Relaxed structures from a DFT study of atomic Cl adsorbed on Si-terminated Mo3Si(110) precovered with 8.9 Cl per nm²

They can include metastable forms and reference structures, such as a clean host or a free molecule. Learned potentials proposed many of the starting structures, and made any amorphous part.

A slab (Cl13Mo48Si24), relaxed in rev-vdW-DF2 with the first 32 atoms held:
85
Lattice="11.9807 0 0 -3.9936 11.2955 0 0 0 22.5" pbc="T T F"
Si 5.99 0 6
Si 9.984 1.412 6
Si 1.997 2.824 6
Si 5.99 4.236 6
Si -1.997 5.648 6
Si 1.997 7.06 6
Si 5.99 8.472 6
Si -1.997 9.884 6
Mo 0.499 0.706 6.865
Mo 3.494 0.706 6.865
Mo -0.499 3.53 6.865
Mo 8.486 3.53 6.865
Mo 4.493 6.354 6.865
Mo 7.488 6.354 6.865
Mo 0.499 9.178 6.865
Mo 3.494 9.178 6.865
Mo 7.987 0.706 7.729
Mo 5.99 2.118 7.729
Mo 3.994 3.53 7.729
Mo 1.997 4.942 7.729
Mo 0 6.354 7.729
Mo -1.997 7.766 7.729
Mo 7.987 9.178 7.729
Mo 5.99 10.589 7.729
Mo 1.498 2.118 8.594
Mo 10.483 2.118 8.594
Mo 6.489 4.942 8.594
Mo 9.485 4.942 8.594
Mo 2.496 7.766 8.594
Mo 5.491 7.766 8.594
Mo -1.498 10.589 8.594
Mo 1.498 10.589 8.594
Si 3.998 1.43 9.409
Si 7.984 2.802 9.45
Si 0.027 4.246 9.422
Si 4.002 5.617 9.408
Si 7.98 7.089 9.408
Si -0.027 8.462 9.423
Si 3.997 9.906 9.449
Si 7.983 11.277 9.41
Mo 1.461 6.314 10.315
Mo -1.459 6.394 10.316
Mo 9.434 0.659 10.418
Mo 6.541 0.754 10.419
Mo 5.477 3.433 10.368
Mo 2.57 3.624 10.406
Mo -2.569 9.084 10.404
Mo 6.504 9.273 10.367
Mo 1.998 0.706 11.063
Mo 0.035 2.141 11.076
Mo 10.013 3.547 11.123
Mo 8.033 4.948 11.088
Mo 5.99 6.354 11.079
Mo 3.95 7.76 11.088
Mo 1.97 9.161 11.121
Mo -0.032 10.568 11.077
Mo 4.377 1.871 12.024
Mo 0.423 4.903 12.029
Mo -0.42 7.808 12.028
Mo 7.604 10.834 12.023
Mo 3.689 5.229 12.114
Mo 8.291 7.479 12.113
Mo 4.314 10.507 12.149
Mo 7.667 2.203 12.151
Si 6.043 4.316 12.648
Si 1.967 2.775 12.728
Si 5.939 8.394 12.652
Si -1.968 9.932 12.726
Si 10.266 1.596 12.844
Si -1.961 5.602 12.834
Si 1.962 7.107 12.834
Si 1.719 11.109 12.845
Cl 7.997 0.709 14.067
Cl 3.368 1.921 14.324
Cl 1.002 4.016 14.312
Cl -1 8.701 14.311
Cl -3.391 10.774 14.323
Cl 6.944 3.674 14.451
Cl 4.073 5.162 14.455
Cl 7.904 7.537 14.453
Cl 5.032 9.029 14.455
Cl 10.592 1.93 14.897
Cl 10.026 5.273 14.904
Cl 1.959 7.441 14.904
Cl 1.401 10.788 14.902

A slab (Cl13Mo48Si24), relaxed in rev-vdW-DF2 with the first 32 atoms held:
85
Lattice="11.9807 0 0 -3.9936 11.2955 0 0 0 22.5" pbc="T T F"
Si 5.99 0 6
Si 9.984 1.412 6
Si 1.997 2.824 6
Si 5.99 4.236 6
Si -1.997 5.648 6
Si 1.997 7.06 6
Si 5.99 8.472 6
Si -1.997 9.884 6
Mo 0.499 0.706 6.865
Mo 3.494 0.706 6.865
Mo -0.499 3.53 6.865
Mo 8.486 3.53 6.865
Mo 4.493 6.354 6.865
Mo 7.488 6.354 6.865
Mo 0.499 9.178 6.865
Mo 3.494 9.178 6.865
Mo 7.987 0.706 7.729
Mo 5.99 2.118 7.729
Mo 3.994 3.53 7.729
Mo 1.997 4.942 7.729
Mo 0 6.354 7.729
Mo -1.997 7.766 7.729
Mo 7.987 9.178 7.729
Mo 5.99 10.589 7.729
Mo 1.498 2.118 8.594
Mo 10.483 2.118 8.594
Mo 6.489 4.942 8.594
Mo 9.485 4.942 8.594
Mo 2.496 7.766 8.594
Mo 5.491 7.766 8.594
Mo -1.498 10.589 8.594
Mo 1.498 10.589 8.594
Si 4.027 1.413 9.417
Si 7.976 2.804 9.415
Si -0.04 4.258 9.41
Si 3.978 5.625 9.422
Si -0.022 8.443 9.415
Si 3.989 9.902 9.425
Si 7.988 11.271 9.415
Si 8.001 7.063 9.463
Mo 9.46 0.627 10.33
Mo 5.444 3.482 10.336
Mo 2.528 3.572 10.308
Mo 1.406 6.264 10.334
Mo 6.553 0.784 10.424
Mo -2.538 9.103 10.399
Mo 6.528 9.212 10.393
Mo -1.497 6.454 10.471
Mo 3.963 7.736 11.043
Mo 2.007 0.73 11.088
Mo 0.01 2.108 11.09
Mo 9.955 3.485 11.091
Mo 7.941 4.928 11.116
Mo 5.969 6.344 11.13
Mo 1.977 9.157 11.08
Mo 0.007 10.585 11.088
Mo 4.356 2.029 12.024
Mo 0.382 4.651 12.013
Mo 3.526 4.984 12.026
Mo 4.434 10.417 12.01
Mo 7.642 10.696 12.034
Mo 7.696 2.374 12.14
Mo 8.283 7.748 12.177
Mo -0.325 8.018 12.171
Si 2.036 7.081 12.621
Si 1.92 11.252 12.738
Si 10.067 1.385 12.756
Si 5.929 4.291 12.803
Si 9.972 5.476 12.753
Si -1.807 10.097 12.805
Si 2.021 2.815 12.853
Si 5.654 8.284 12.879
Cl 7.641 9.284 14.039
Cl 4.846 1.176 14.318
Cl -0.586 4.649 14.323
Cl 8.731 6.338 14.32
Cl 3.251 10.395 14.291
Cl 2.616 6.001 14.366
Cl 7.838 2.376 14.466
Cl -0.2 7.872 14.505
Cl 10.733 1.19 14.741
Cl -1.759 10.599 14.833
Cl 1.909 2.634 14.943
Cl 5.71 4.594 14.864
Cl 5.166 7.864 14.887

A slab (Cl13Mo48Si24), relaxed in rev-vdW-DF2 with the first 32 atoms held:
85
Lattice="11.9807 0 0 -3.9936 11.2955 0 0 0 22.5" pbc="T T F"
Si 5.99 0 6
Si 9.984 1.412 6
Si 1.997 2.824 6
Si 5.99 4.236 6
Si -1.997 5.648 6
Si 1.997 7.06 6
Si 5.99 8.472 6
Si -1.997 9.884 6
Mo 0.499 0.706 6.865
Mo 3.494 0.706 6.865
Mo -0.499 3.53 6.865
Mo 8.486 3.53 6.865
Mo 4.493 6.354 6.865
Mo 7.488 6.354 6.865
Mo 0.499 9.178 6.865
Mo 3.494 9.178 6.865
Mo 7.987 0.706 7.729
Mo 5.99 2.118 7.729
Mo 3.994 3.53 7.729
Mo 1.997 4.942 7.729
Mo 0 6.354 7.729
Mo -1.997 7.766 7.729
Mo 7.987 9.178 7.729
Mo 5.99 10.589 7.729
Mo 1.498 2.118 8.594
Mo 10.483 2.118 8.594
Mo 6.489 4.942 8.594
Mo 9.485 4.942 8.594
Mo 2.496 7.766 8.594
Mo 5.491 7.766 8.594
Mo -1.498 10.589 8.594
Mo 1.498 10.589 8.594
Si 3.986 1.442 9.408
Si 7.96 2.813 9.422
Si 0.004 4.258 9.449
Si 3.989 5.63 9.41
Si 7.992 7.078 9.409
Si -0.004 8.449 9.449
Si 4.021 9.894 9.422
Si 7.995 11.265 9.408
Mo 6.527 0.746 10.316
Mo 9.447 0.666 10.316
Mo 5.418 3.436 10.405
Mo 2.511 3.626 10.368
Mo 1.447 6.306 10.419
Mo -1.446 6.401 10.419
Mo -2.511 9.082 10.367
Mo 6.563 9.271 10.405
Mo 1.997 0.706 11.078
Mo -0.044 2.112 11.087
Mo 9.956 3.513 11.122
Mo 7.954 4.92 11.076
Mo 5.99 6.354 11.063
Mo 4.027 7.788 11.077
Mo 2.025 9.195 11.122
Mo 0.044 10.596 11.087
Mo 7.565 2.158 12.029
Mo 3.611 5.189 12.024
Mo 8.37 7.519 12.024
Mo 4.415 10.549 12.029
Mo 4.297 1.831 12.114
Mo 0.32 4.856 12.149
Mo -0.319 7.851 12.149
Mo 7.683 10.877 12.114
Si -1.945 9.963 12.65
Si 1.945 2.745 12.65
Si 6.019 4.286 12.726
Si 5.962 8.422 12.726
Si 9.948 1.459 12.834
Si 9.704 5.462 12.844
Si 2.277 7.246 12.845
Si 2.032 11.249 12.834
Cl 0.002 6.354 14.066
Cl 6.983 3.051 14.311
Cl 4.601 5.132 14.324
Cl 7.378 7.575 14.323
Cl 4.998 9.659 14.311
Cl 3.908 1.893 14.453
Cl 1.036 3.381 14.452
Cl -1.038 9.326 14.452
Cl 8.072 10.815 14.452
Cl 9.941 1.788 14.904
Cl 9.385 5.134 14.899
Cl 2.598 7.577 14.899
Cl 2.039 10.92 14.905

A slab (Cl13Mo48Si24), relaxed in rev-vdW-DF2 with the first 32 atoms held:
85
Lattice="11.9807 0 0 -3.9936 11.2955 0 0 0 22.5" pbc="T T F"
Si 5.99 0 6
Si 9.984 1.412 6
Si 1.997 2.824 6
Si 5.99 4.236 6
Si -1.997 5.648 6
Si 1.997 7.06 6
Si 5.99 8.472 6
Si -1.997 9.884 6
Mo 0.499 0.706 6.865
Mo 3.494 0.706 6.865
Mo -0.499 3.53 6.865
Mo 8.486 3.53 6.865
Mo 4.493 6.354 6.865
Mo 7.488 6.354 6.865
Mo 0.499 9.178 6.865
Mo 3.494 9.178 6.865
Mo 7.987 0.706 7.729
Mo 5.99 2.118 7.729
Mo 3.994 3.53 7.729
Mo 1.997 4.942 7.729
Mo 0 6.354 7.729
Mo -1.997 7.766 7.729
Mo 7.987 9.178 7.729
Mo 5.99 10.589 7.729
Mo 1.498 2.118 8.594
Mo 10.483 2.118 8.594
Mo 6.489 4.942 8.594
Mo 9.485 4.942 8.594
Mo 2.496 7.766 8.594
Mo 5.491 7.766 8.594
Mo -1.498 10.589 8.594
Mo 1.498 10.589 8.594
Si 11.948 0.007 9.387
Si 3.994 1.435 9.422
Si 8 2.816 9.444
Si 0.029 4.258 9.416
Si 3.975 5.631 9.439
Si 7.994 7.091 9.42
Si 0.03 8.45 9.438
Si 4.007 9.905 9.414
Mo 6.518 0.778 10.33
Mo -1.436 6.42 10.321
Mo -2.525 9.129 10.308
Mo 6.537 9.268 10.336
Mo 9.412 0.631 10.425
Mo 5.464 3.483 10.397
Mo 2.541 3.593 10.423
Mo 1.497 6.265 10.47
Mo 1.984 0.662 11.075
Mo -0.022 2.12 11.074
Mo 10.016 3.591 11.112
Mo 8.051 4.992 11.087
Mo 6.006 6.342 11.073
Mo 4.016 7.771 11.08
Mo 2.018 9.233 11.101
Mo -0.003 10.603 11.11
Mo 4.343 2.01 12.048
Mo 7.539 2.27 12.032
Mo 8.45 7.707 12.024
Mo -0.473 7.944 12.02
Mo 7.667 10.774 12.005
Mo 0.368 4.693 12.149
Mo 3.73 4.992 12.14
Mo 4.279 10.314 12.164
Si 5.979 8.403 12.634
Si 10.033 1.479 12.735
Si 5.922 0.034 12.787
Si 1.782 2.532 12.798
Si 6.313 4.418 12.835
Si -2.023 5.731 12.817
Si 1.986 7.258 12.756
Si -2.017 9.848 12.857
Cl 4.121 3.438 14.034
Cl 3.415 6.524 14.248
Cl 11.105 0.157 14.303
Cl 8.684 2.227 14.334
Cl 0.601 7.998 14.324
Cl 0.627 4.805 14.444
Cl 7.08 8.047 14.417
Cl 4.25 10.079 14.506
Cl 5.356 0.194 14.804
Cl 1.682 1.92 14.79
Cl 6.625 4.805 14.873
Cl 9.692 5.786 14.893
Cl -1.882 9.969 14.949

A slab (Cl13Mo48Si24), relaxed in rev-vdW-DF2 with the first 32 atoms held:
85
Lattice="11.9807 0 0 -3.9936 11.2955 0 0 0 22.5" pbc="T T F"
Si 5.99 0 6
Si 9.984 1.412 6
Si 1.997 2.824 6
Si 5.99 4.236 6
Si -1.997 5.648 6
Si 1.997 7.06 6
Si 5.99 8.472 6
Si -1.997 9.884 6
Mo 0.499 0.706 6.865
Mo 3.494 0.706 6.865
Mo -0.499 3.53 6.865
Mo 8.486 3.53 6.865
Mo 4.493 6.354 6.865
Mo 7.488 6.354 6.865
Mo 0.499 9.178 6.865
Mo 3.494 9.178 6.865
Mo 7.987 0.706 7.729
Mo 5.99 2.118 7.729
Mo 3.994 3.53 7.729
Mo 1.997 4.942 7.729
Mo 0 6.354 7.729
Mo -1.997 7.766 7.729
Mo 7.987 9.178 7.729
Mo 5.99 10.589 7.729
Mo 1.498 2.118 8.594
Mo 10.483 2.118 8.594
Mo 6.489 4.942 8.594
Mo 9.485 4.942 8.594
Mo 2.496 7.766 8.594
Mo 5.491 7.766 8.594
Mo -1.498 10.589 8.594
Mo 1.498 10.589 8.594
Si 4.006 1.434 9.414
Si 7.955 2.831 9.387
Si 0 4.259 9.423
Si 4.007 5.64 9.444
Si 8.016 7.082 9.417
Si -0.019 8.455 9.439
Si 4 9.915 9.419
Si -3.963 11.274 9.439
Mo 9.455 0.658 10.309
Mo 6.537 0.796 10.336
Mo 2.523 3.603 10.33
Mo 6.551 9.244 10.321
Mo 5.418 3.457 10.425
Mo 1.469 6.308 10.397
Mo -1.453 6.417 10.423
Mo -2.496 9.09 10.471
Mo 2.019 0.763 11.103
Mo -0.003 2.132 11.11
Mo 9.971 3.486 11.075
Mo 7.965 4.944 11.074
Mo 6.022 6.414 11.114
Mo 4.057 7.815 11.087
Mo 2.013 9.166 11.072
Mo 0.023 10.596 11.079
Mo 7.667 2.303 12.006
Mo 0.349 4.836 12.05
Mo 3.545 5.094 12.031
Mo 4.457 10.529 12.024
Mo 7.515 10.769 12.02
Mo 8.357 7.516 12.148
Mo -0.264 7.819 12.141
Mo 4.28 1.845 12.162
Si 1.986 11.228 12.633
Si 6.037 4.302 12.736
Si 1.93 2.86 12.787
Si 9.768 5.354 12.799
Si 2.319 7.241 12.835
Si 5.964 8.554 12.815
Si -2.008 10.084 12.756
Si 9.964 1.378 12.856
Cl 0.121 6.266 14.034
Cl -0.578 9.353 14.248
Cl 7.109 2.982 14.303
Cl 4.683 5.048 14.335
Cl -3.395 10.82 14.325
Cl 8.615 7.63 14.445
Cl 3.094 10.872 14.414
Cl 4.249 1.605 14.505
Cl 1.36 3.019 14.804
Cl 9.668 4.742 14.792
Cl 10.096 1.494 14.95
Cl 2.627 7.63 14.872
Cl 5.697 8.598 14.89

A slab (Cl12Mo48Si24), relaxed in rev-vdW-DF2 with the first 32 atoms held:
84
Lattice="11.9807 0 0 -3.9936 11.2955 0 0 0 22.5" pbc="T T F"
Si 5.99 0 6
Si 9.984 1.412 6
Si 1.997 2.824 6
Si 5.99 4.236 6
Si -1.997 5.648 6
Si 1.997 7.06 6
Si 5.99 8.472 6
Si -1.997 9.884 6
Mo 0.499 0.706 6.865
Mo 3.494 0.706 6.865
Mo -0.499 3.53 6.865
Mo 8.486 3.53 6.865
Mo 4.493 6.354 6.865
Mo 7.488 6.354 6.865
Mo 0.499 9.178 6.865
Mo 3.494 9.178 6.865
Mo 7.987 0.706 7.729
Mo 5.99 2.118 7.729
Mo 3.994 3.53 7.729
Mo 1.997 4.942 7.729
Mo 0 6.354 7.729
Mo -1.997 7.766 7.729
Mo 7.987 9.178 7.729
Mo 5.99 10.589 7.729
Mo 1.498 2.118 8.594
Mo 10.483 2.118 8.594
Mo 6.489 4.942 8.594
Mo 9.485 4.942 8.594
Mo 2.496 7.766 8.594
Mo 5.491 7.766 8.594
Mo -1.498 10.589 8.594
Mo 1.498 10.589 8.594
Si 4.009 1.406 9.414
Si 7.974 2.811 9.41
Si -0.037 4.254 9.419
Si 3.974 5.624 9.436
Si -0.015 8.443 9.416
Si 3.994 9.896 9.434
Si 7.983 11.276 9.411
Si 7.997 7.073 9.463
Mo 9.447 0.638 10.321
Mo 5.423 3.472 10.31
Mo 2.533 3.571 10.329
Mo 1.417 6.26 10.335
Mo 6.547 0.762 10.386
Mo -2.541 9.109 10.366
Mo 6.516 9.227 10.403
Mo -1.488 6.471 10.461
Mo 1.993 0.716 11.088
Mo -0.01 2.105 11.115
Mo 9.957 3.496 11.099
Mo 7.968 4.958 11.083
Mo 5.98 6.34 11.138
Mo 3.974 7.737 11.063
Mo 1.98 9.158 11.101
Mo -0.001 10.579 11.093
Mo 4.348 2.003 12.014
Mo 7.655 2.315 12.024
Mo 0.389 4.662 12.015
Mo 4.434 10.434 12.049
Mo 7.604 10.75 12.027
Mo 3.565 4.965 12.101
Mo 8.305 7.84 12.199
Mo -0.315 8.019 12.185
Si 2.042 7.06 12.626
Si 5.938 4.216 12.708
Si 9.978 5.513 12.745
Si 1.982 11.232 12.743
Si 9.975 1.375 12.821
Si -1.855 10.04 12.796
Si 2.007 2.784 12.852
Si 5.673 8.253 12.903
Cl 7.455 9.402 14.059
Cl 4.854 1.048 14.312
Cl -0.597 4.697 14.325
Cl 8.748 6.444 14.313
Cl 7.151 3.311 14.362
Cl 2.608 5.945 14.375
Cl 3.39 10.419 14.38
Cl -0.146 7.913 14.524
Cl -1.857 10.562 14.825
Cl 10.218 1.503 14.911
Cl 1.838 2.576 14.938
Cl 5.291 7.504 14.853
